Task: estimate the DFT-PBEsol result for GeSn2N4 [P21/m, no. 11] (remark: without LO-TO splitting).
Answer: maximum zone-center phonon frequency (no LO-TO splitting) 834 cm^-1